diamond cubic Si (Fd-3m), N on Si's site next to interstitial H, in its lowest form at each charge by HSE → minimum principal component of the elastic dipole tensor for q = 0 (positive = expansive) -16.5 eV, intermediate eigenvalue of the elastic dipole tensor in charge state 0 (positive for lattice expansion) -16.5 eV, elastic dipole tensor, max. principal value (q = 0, > 0 for expansion) 7.5 eV
4H-SiC (P63mc), Ni on Si's site, in its lowest form at each charge by HSE (remark: not checked against measurements) → lowest eigenvalue of the elastic dipole tensor in charge state -2, with the Fermi level at the VBM (positive for lattice expansion) 3.0 eV, second-largest principal value of the elastic dipole tensor Pij at q = -2 with the Fermi level at the valence band edge (positive sign for expansion) 3.0 eV, largest principal value of the elastic dipole tensor in charge state -2 with the Fermi level at the VBM (positive for lattice expansion) 15.2 eV
wurtzite AlN (P63mc), interstitial Al, in its lowest form at each charge by DD-r²SCAN (remark: not checked against measurements) → lowest eigenvalue of the elastic dipole tensor in charge state +1, with the Fermi level at the VBM (positive for lattice expansion) 7.6 eV, second-largest principal value of the elastic dipole tensor Pij at q = +1 with the Fermi level at the valence band edge (positive sign for expansion) 16.1 eV, largest principal value of the elastic dipole tensor in charge state +1 with the Fermi level at the VBM (positive for lattice expansion) 43.7 eV
β-Ga2O3 (C2/m), copper interstitial, in the lowest form on its migration path by HSE (remark: not checked against measurements) → lowest eigenvalue of the elastic dipole tensor in charge state +1, with the Fermi level at the VBM (positive for lattice expansion) 9.1 eV, second-largest principal value of the elastic dipole tensor Pij at q = +1 with the Fermi level at the valence band edge (positive sign for expansion) 10.7 eV, largest principal value of the elastic dipole tensor in charge state +1 with the Fermi level at the VBM (positive for lattice expansion) 16.5 eV
monoclinic HfO2, copper–silicon complex (Cu_i–Si_Hf), in its lowest form at each charge by HSE (remark: not checked against measurements) → lowest eigenvalue of the elastic dipole tensor in charge state +1, with the Fermi level at the VBM (positive for lattice expansion) -13.8 eV, second-largest principal value of the elastic dipole tensor Pij at q = +1 with the Fermi level at the valence band edge (positive sign for expansion) -0.6 eV, largest principal value of the elastic dipole tensor in charge state +1 with the Fermi level at the VBM (positive for lattice expansion) 10.5 eV
monoclinic ZrO2 (P21/c), Ca on Zr's site, in its lowest form at each charge by DD-r²SCAN (remark: a doubtful state; not checked against measurements) → minimum principal component of the elastic dipole tensor for q = 0 (positive = expansive) -0.4 eV, intermediate eigenvalue of the elastic dipole tensor in charge state 0 (positive for lattice expansion) 8.7 eV, elastic dipole tensor, max. principal value (q = 0, > 0 for expansion) 16.6 eV
body-centered cubic Ta, manganese-vacancy complex (V_Ta–Mn_Ta), in the lowest form on its migration path by r²SCAN (remark: the same calculation in PBEsol missed its lab check) → lowest principal value of the force dipole tensor (positive when it dilates the crystal) -20.5 eV, intermediate eigenvalue of the elastic dipole tensor (positive for lattice expansion) -19.9 eV, largest eigenvalue of the defect force-dipole tensor (positive when the defect expands the lattice) -19.9 eV
hexagonal GaN, tungsten interstitial, in its lowest form at each charge by DD-r²SCAN (remark: not checked against measurements) → lowest eigenvalue of the elastic dipole tensor in charge state +4, with the Fermi level at the VBM (positive for lattice expansion) 17.7 eV, second-largest principal value of the elastic dipole tensor Pij at q = +4 with the Fermi level at the valence band edge (positive sign for expansion) 33.7 eV, largest principal value of the elastic dipole tensor in charge state +4 with the Fermi level at the VBM (positive for lattice expansion) 35.2 eV
alpha-quartz SiO2, hydrogen–carbon complex (H_i–C_O), in its lowest form at each charge by DD-r²SCAN (remark: not checked against measurements) → lowest eigenvalue of the elastic dipole tensor in charge state -1, with the Fermi level at the VBM (positive for lattice expansion) -0.4 eV, second-largest principal value of the elastic dipole tensor Pij at q = -1 with the Fermi level at the valence band edge (positive sign for expansion) 1.5 eV, largest principal value of the elastic dipole tensor in charge state -1 with the Fermi level at the VBM (positive for lattice expansion) 8.0 eV
alpha-Al2O3 (R-3c), C on O's site next to a vacancy of O, in its lowest form at each charge by DD-r²SCAN (remark: the supercell may bias an open shell's anisotropy; not checked against measurements) → lowest eigenvalue of the elastic dipole tensor in charge state +1, with the Fermi level at the VBM (positive for lattice expansion) 8.2 eV, second-largest principal value of the elastic dipole tensor Pij at q = +1 with the Fermi level at the valence band edge (positive sign for expansion) 13.9 eV, largest principal value of the elastic dipole tensor in charge state +1 with the Fermi level at the VBM (positive for lattice expansion) 17.5 eV
β-Si3N4 (P6_3/m), oxygen-on-nitrogen substitution, in its lowest form at each charge by HSE (remark: a doubtful state; not checked against measurements) → lowest eigenvalue of the elastic dipole tensor in charge state -1, with the Fermi level at the VBM (positive for lattice expansion) -2.6 eV, second-largest principal value of the elastic dipole tensor Pij at q = -1 with the Fermi level at the valence band edge (positive sign for expansion) 1.0 eV, largest principal value of the elastic dipole tensor in charge state -1 with the Fermi level at the VBM (positive for lattice expansion) 9.7 eV
cubic In2O3, sodium-on-indium substitution, in its lowest form at each charge by DD-r²SCAN (remark: not checked against measurements) → lowest eigenvalue of the elastic dipole tensor in charge state -2, with the Fermi level at the VBM (positive for lattice expansion) 5.6 eV, second-largest principal value of the elastic dipole tensor Pij at q = -2 with the Fermi level at the valence band edge (positive sign for expansion) 5.6 eV, largest principal value of the elastic dipole tensor in charge state -2 with the Fermi level at the VBM (positive for lattice expansion) 7.4 eV
InGaZnO4 (P2/m), technetium-on-gallium substitution, with its cations ordered, in its lowest form at each charge by DD-r²SCAN (remark: the supercell may bias an open shell's anisotropy; not checked against measurements) → lowest eigenvalue of the elastic dipole tensor in charge state +1, with the Fermi level at the VBM (positive for lattice expansion) 3.8 eV, second-largest principal value of the elastic dipole tensor Pij at q = +1 with the Fermi level at the valence band edge (positive sign for expansion) 9.0 eV, largest principal value of the elastic dipole tensor in charge state +1 with the Fermi level at the VBM (positive for lattice expansion) 11.1 eV
rutile GeO2, vacancy–silicon complex (V_Ge–Si_Ge), in the lowest form on its migration path by GGA-PBEsol (remark: a rival form or path lies close; not checked against measurements) → lowest eigenvalue of the elastic dipole tensor in charge state -4, with the Fermi level at the VBM (positive for lattice expansion) 2.4 eV, second-largest principal value of the elastic dipole tensor Pij at q = -4 with the Fermi level at the valence band edge (positive sign for expansion) 7.0 eV, largest principal value of the elastic dipole tensor in charge state -4 with the Fermi level at the VBM (positive for lattice expansion) 11.8 eV
HfZrO4 (Pc), Cu on Hf's site, an ordered alloy, in its lowest form at each charge by DD-r²SCAN (remark: the supercell may bias an open shell's anisotropy; not checked against measurements) → lowest eigenvalue of the elastic dipole tensor in charge state -1, with the Fermi level at the VBM (positive for lattice expansion) -6.0 eV, second-largest principal value of the elastic dipole tensor Pij at q = -1 with the Fermi level at the valence band edge (positive sign for expansion) -3.2 eV, largest principal value of the elastic dipole tensor in charge state -1 with the Fermi level at the VBM (positive for lattice expansion) 2.7 eV